Simulation summary

In4NPAs2 (space group P1), Cm order with 54% unlike pairs by AM05 => energy relative to the Cm order with 46% unlike pairs -17.91 meV/atom
In$_2$GaAlP$_4$ (space group P1), Cm-ordered, unlike-pair fraction 54% by PBEsol => energy relative to the Cm order with 46% unlike pairs -11.01 meV/atom
Hg$_4$S$_2$SeTe (space group P1), P1-ordered, unlike-pair fraction 50% by PET-OMat-S (machine-learned potential) => energy relative to the Cm order with 46% unlike pairs -4.352 meV/atom
Al8P3As5 (space group Cm), Cm order with 54% unlike pairs by r2SCAN (remark: doubtful: it includes the strain energy of another functional's geometry) => energy relative to the Cm order with 46% unlike pairs -1.342 meV/atom
ordered In0.25Ga0.25Al0.5Sb (space group P1, No. 1), ordered, space group Cm, 54% unlike pairs by PET-MAD-S 1.6 (machine-learned potential) => energy relative to the Cm order with 46% unlike pairs 2.030 meV/atom